First-principles data

formula & symmetry & method & result \\
\hline
calcium cyanamide & P63/mmc & revM06 & calculated band-gap energy 6.1 eV \\
RuSn & P63/mmc & DFT (PBEsol) & DOS within ~0.2 eV of EF 0.771 states/eV per atom; ⟨vF⟩ 4.814 10⁵ m/s \\
KBeP & P-6m2 & HSE06 hybrid DFT & calculated band-gap energy 1.9 eV \\
TaNbMo2C2 & P3m1 & DFT (PBEsol) & cell volume per atom 13 Å^3/atom \\